Within r2SCAN+SOC, a neutral La monovacancy (site 1 of 2) in rhombohedral TaLa2NaO6 (R3) (30 atoms per supercell) is found to have a net magnetic moment of the simulation cell (spin only) of 2.99 μB and a maximum on-site orbital magnetic moment (absolute value) of 0.002 μB. Within HSE12s, a two-dimensional structure of monoclinic Sn2MoHfSe8 (C2/m) (1-layer-thick film) (remark: not the ground state) is found to have a calculated E_gap of 0.00 eV. rhombohedral Tl2SrBaI6 (R3) was studied in r2SCAN, where its lattice parameter along the a axis equals 8.753 angstrom and its unit-cell edge length c equals 22.75 angstrom. Within HSE12, the (001) surface of GeSi3 (Pmmn) (21.9 Å film, hydrogen-capped) is found to have a calculated min. direct gap of 1.624 eV. A (010)-oriented film of Ga2PAs (film thickness ca. 14 Å, Miller–Bravais indices {11-20} in the underlying hexagonal lattice) was studied in PBEsol, where its EA equals 4.36 eV. Within HSE06, the (1 0 0) surface plane of monoclinic BiAs3Se6 (P21/m) (21.9 Å thick film) is found to have a calculated min. direct gap of 0.942 eV. The (1 1 0) surface plane of tetragonal Al2Ni2PtRu (P4mm) (9.9 Å thick film) was studied in r2SCAN-L, where its density of states within about 0.2 eV of the Fermi energy equals 0.871 states/eV per atom. Within r2SCAN, BaPtPd2Ga4 (R-3m) is found to have a lattice parameter along the a axis of 4.301 angstrom and a unit-cell edge length c of 29.48 angstrom. Within r2SCAN, a neutral Ca monovacancy (site 1 of 3) in rhombohedral Ca5Sr3 (R-3m) (32 atoms per supercell) is found to have a density of states within about 0.4 eV of the Fermi energy of 1.140 states/eV per atom. The (1 1 0) surface plane of tetragonal NiPt2CoFe4 (P4mm) (9.4 Å thick film) was studied in PBEsol (remark: doubtful), where its spin polarisation near the Fermi level equals -56.59 %. Within PBEsol+D3(BJ), a neutral As-on-Al antisite (next to 6 As) in rhombohedral Al2PAs (R-3m) (32 atoms per supercell) is found to have a density of states within about 0.4 eV of the Fermi energy of 0.316 states/eV per atom. Within HSEsol, a sheet of SiTe (C2) (3 layers) (remark: doubtful: this k-mesh is coarse for a metal) is found to have an EA of 3.59 eV. Within r2SCAN+rVV10, hexagonal Fe3V2Si (P63/mmc) is found to have a density of states within about 0.4 eV of the Fermi energy of 0.729 states/eV per atom, a spin polarisation near the Fermi level of 37.39 % and a max. atomic spin moment m_s of 2.039 μB. cubic InPd4Sr (F-43m) was studied in r2SCAN, where its lattice parameter along the a axis equals 7.673 angstrom. Fe substituting for Mn in tau-MnAl (P4/mmm) (1 in 16) was studied in r2SCAN (remark: doubtful: the k-mesh, or the interpolation on it, may be too coarse), where its net magnetic moment of the simulation cell (spin only) equals 43.13 μB. Within HSE06, Ta2W5 (C2/m) is found to have a density of states within about 0.4 eV of the Fermi energy of 0.356 states/eV per atom. Within PBEsol, tetragonal Pt2Ti2Mg (P4/mbm) is found to have an enthalpy of formation of -0.77 eV per atom. A two-dimensional structure of monoclinic Ga2In2Se5Te (Cm) (1-layer-thick film) was studied in rVV10 (remark: doubtful), where its ionization potential (IP) equals 5.79 eV. An Ag-for-Ge substitution in monoclinic Ge2N2O (Cm) (on 1 of 12 sublattice sites) was studied in r2SCAN, where its calculated widest band gap in the vicinity of the Fermi level equals 2.033 eV and its calculated energy separation between the highest filled and lowest empty states equals 0.600 eV. PtNi2Cu3 (Pm) was studied in PBEsol, where its density of states within about 0.4 eV of the Fermi energy equals 1.024 states/eV per atom. rhombohedral Ru5Mo2 (R-3m) was studied in PET-OMat-S (machine-learned potential) (remark: without LO-TO splitting), where its ω_max(Γ) equals 222 1/cm. Within HSE06, a neutral Ga monovacancy (site 1 of 2) in rhombohedral AlGa2CrO6 (R3) (40 atoms per supercell) (remark: doubtful) is found to have a calculated widest band gap in the vicinity of the Fermi level of 2.157 eV. hexagonal MnYMg14 (P-6m2) was studied in PBEsol+DMFT, where its highest long-lived on-site d-electron moment in the paramagnetic (PM) phase equals 3.699 μB and its max. d-shell μ_inst equals 3.768 μB. The (1 1 0) surface plane of rock-salt AgBr (14.0 Å thick film) was studied in PBEsol, where its EA equals 4.77 eV. As measured, AgBr (Fm-3m) has an electron affinity of 3.5 eV (approximate value). monoclinic Li3SbO4 (P2/c) was studied in HSE06, where its m_e* equals 0.55 m0. Within LDA, a neutral C monovacancy (next to 1 C) in monoclinic Si2C (P2/m) (24 atoms per supercell) is found to have a density of states within about 0.4 eV of the Fermi energy of 0.195 states/eV per atom. Within HSE06, a neutral Cd-on-Zn antisite in tetragonal Zn2CdMgO4 (P-42m) (32 atoms per supercell, pure elements as reference) (remark: doubtful: it includes the strain energy of another functional's geometry) is found to have a defect formation energy of 1.21 eV. Within HSEsol, Hf10In3Sb3 (P-62m) is found to have a density of states within about 0.4 eV of the Fermi energy of 0.460 states/eV per atom. Within PBEsol, a neutral vanadium monovacancy (site 1 of 3) in monoclinic V3NbO8 (Pm) (24 atoms per supercell) is found to have a density of states within about 0.4 eV of the Fermi energy of 0.294 states/eV per atom, a spin polarisation near the Fermi level of 72.26 %, a net magnetic moment of the simulation cell (spin only) of 3 μB and a max. atomic spin moment m_s of 0.604 μB. Within mBEEF, the (1 1 0) surface plane of tetragonal FeRu2Nb (P4/mmm) (4.4 Å thick film) is found to have a density of states within about 0.2 eV of the Fermi energy of 1.078 states/eV per atom, a spin polarisation near the Fermi level of 2.42 % and a max. atomic spin moment m_s of 3.185 μB. Within PET-OMAD-S (machine-learned potential), a neutral Si monovacancy in tetragonal NiHf4Si (I422) (24 atoms per supercell, pure elements as reference) is found to have a defect formation energy of 3.25 eV. A Sn-for-Si substitution (site 1 of 2) in trigonal Zr2Si (P31m) (on 1 of 9 sublattice sites) was studied in mBEEF, where its density of states within about 0.4 eV of the Fermi energy equals 0.755 states/eV per atom.